Simulation summary

r²SCAN+rVV10 with HSE06 band edges gives the R3̄c AlF₃(101̄1)/R3̄m Ba₃V₂O₈(0001) heterojunction an E_v(AlF₃) - E_v(Ba₃V₂O₈) of -8.57 eV and an E_c(AlF₃) - E_c(Ba₃V₂O₈) of -3.17 eV.
r²SCAN+rVV10 gives R3̄c NdAlO₃(0001) with a Fm3̄m Pt(111) overlayer a shortest interatomic distance across the interface of 2.09 Å and an interface dipole barrier of 1.24 eV.
r²SCAN+rVV10 with HSE06 band edges gives I4/mmm TiAl₃(112) on Cmc2₁ Ge₂ON₂(110) (remark: this method failed a lab check: a barrier's change between two metals on one substrate) a Schottky barrier height for electrons of 0.983 eV and a Schottky barrier height for holes of 3.48 eV.
r²SCAN predicts that Al₂InN₃ (space group #36) has a ρ_calc of 4.92 g cm⁻³, an energy above the lowest-energy combination of other phases of 8 meV per atom and an atomization energy per atom of 5.10 eV atom⁻¹.
r²SCAN+rVV10 with HSE06 band edges gives Fm3̄m Ni(100) on Pnma Ba₃GeO(010) (remark: this method failed a lab check: a barrier's change between two metals on one substrate) a Schottky barrier height for electrons of 1.01 eV and a Schottky barrier height for holes of -0.429 eV.
r²SCAN gives MoSi (space group #198) a bulk modulus K of 224 GPa.
r²SCAN+rVV10 predicts that Fm-3m Mg2Sn(110) on Fm-3m RbBr(110) has a work of separation of 0.503 J/m2, a shortest interatomic distance across the interface of 2.94 Å and an interface dipole barrier of 2.05 eV.
r²SCAN+rVV10 gives I4₁/a HfGeO₄(112) with a P6/mmm YSi₂(112̄0) overlayer (remark: this method failed a lab check: work of separation) a work of separation of 1.65 J/m2.
r²SCAN+rVV10 with HSE06 band edges gives the P6₃/mmc Na₃Sb(101̄1)/I4̄2d CuInSe₂(101) heterojunction an E_v(Na₃Sb) - E_v(CuInSe₂) of 0.162 eV and an E_c(Na₃Sb) - E_c(CuInSe₂) of 0.309 eV.
a dielectric-dependent hybrid + SOC gives the β-Ga₂O₃–β-AlInₓGa₁₋ₓO₃ (x = 0.5) heterointerface (substrate: β-AlIn₀.₅Ga₀.₅O₃(010)) an E_c(β-AlIn₀.₅Ga₀.₅O₃) - E_c(β-Ga₂O₃) of 0.122 eV, a theoretical E_g(β-Ga₂O₃) of 4.93 eV and a theoretical E_g(β-AlIn₀.₅Ga₀.₅O₃) of 5.14 eV.
r²SCAN+rVV10 predicts that I4/mmm Ca₄As₂O(001) with a C2 Ni₅Ge₃(100) overlayer has a shortest interatomic distance across the interface of 2.34 Å and an interface dipole barrier of 1.69 eV.
r²SCAN+rVV10 with HSE06 band edges predicts that the Pm3̄m SrZrO₃(100)/P4̄m2 HgCdTe₂(001) [zincblende (100)] heterojunction has an E_v(SrZrO₃) - E_v(HgCdTe₂) of -1.57 eV and an E_c(SrZrO₃) - E_c(HgCdTe₂) of 2.84 eV.